Calculated properties

strontium magnesium nitride SrMg2N2 (space group P-3m1) by r²SCAN → calculated direct band gap deformation potential ∂Eg,dir/∂ln V -6.03 eV, hydrostatic bulk modulus 102 GPa
Ag2 Mo1 O12 Te4 (space group C2/c) by r²SCAN → calculated direct band gap deformation potential ∂Eg,dir/∂ln V 2.85 eV, hydrostatic bulk modulus 37.9 GPa
strontium vanadium nitride SrVN2 (space group P2_1/c) by r²SCAN → calculated direct band gap deformation potential ∂Eg,dir/∂ln V 1.69 eV, hydrostatic bulk modulus 92.2 GPa
SrGaPO (space group P63mc) by r²SCAN → calculated direct band gap deformation potential ∂Eg,dir/∂ln V -3.74 eV, hydrostatic bulk modulus 72.0 GPa
sodium gold antimonide Na2AuSb (space group Cmcm) by r²SCAN+rVV10 → calculated direct band gap deformation potential ∂Eg,dir/∂ln V 0.15 eV, hydrostatic bulk modulus 29.8 GPa
CaAg2SiTe4 (space group I-42m) by r²SCAN+rVV10 → calculated direct band gap deformation potential ∂Eg,dir/∂ln V -2.22 eV, hydrostatic bulk modulus 33.8 GPa
Pb2ZrTiO6 (space group I4mm) by r²SCAN → calculated direct band gap deformation potential ∂Eg,dir/∂ln V 4.18 eV, hydrostatic bulk modulus 96.4 GPa [experimental value: PbZr0.5Ti0.5O3 (alloy): bulk modulus = 76 GPa (ceramic, sample possibly porous)]
Ca1 La1 Mn1 Nb1 O6 (space group Pc) by r²SCAN+U → calculated direct band gap deformation potential ∂Eg,dir/∂ln V 6.84 eV, volume dependence of the magnetic moment, ∂ln m/∂ln V 0.10, hydrostatic bulk modulus 150 GPa